Computed values

YSc2Al2N5 (I4mm, no. 107) was studied in DFT-PBEsol, where its average electron effective mass equals 0.22 m0.
Within DFT-PBEsol, Ge2SiN4 (Imma, no. 74) (+3.6% [001]/[100] shear strain) (remark: doubtful) is found to have an average electron effective mass of 0.37 m0.
Within DFT-PBE, Y2GaAlP4 (Cm) is found to have an average electron effective mass of 0.19 m0.
LaAlO3 (P3m1, no. 156) was studied in DFT-PBEsol, where its average electron effective mass equals 0.53 m0.
InScN2 (P3m1, no. 156) (uniaxial [1-100] strain of +1%) was studied in DFT-PBEsol, where its average electron effective mass equals 0.20 m0.
Within DFT-PBEsol, In6GaAlN8 (P3m1, no. 156) (-4.5% axial strain along [0001] at fixed cross-section) is found to have an average electron effective mass of 0.07 m0.
Sr2TiSnO6 (P4/mmm) (+2.25% shear strain between [110] and [001]) was studied in DFT-PBEsol, where its average electron effective mass equals 0.40 m0.
Within DFT-r2SCAN, cubic CaSnO3 is found to have an average electron effective mass of 0.24 m0.
MgLaLuO4 (I4mm, no. 107) was studied in TPSS, where its average electron effective mass equals 0.54 m0.
Within DFT (LDA), Ba2LaSbO6 (R-3, no. 148) (+2% biaxial strain parallel to (0001)) is found to have an average electron effective mass of 0.68 m0.
CdAl2S4 (I-4, no. 82) (pressurized to 4 GPa) was studied in DFT-r2SCAN, where its average electron effective mass equals 0.33 m0.
Within GLLB-SC, cubic BaTiO3 (Pm-3m) (-4.5% biaxial strain in the (110) plane, other dimensions held) is found to have an average electron effective mass of 0.66 m0. Measurements on BaTiO3 (P4mm) find an electron mass of 6.5 m_e (n-type).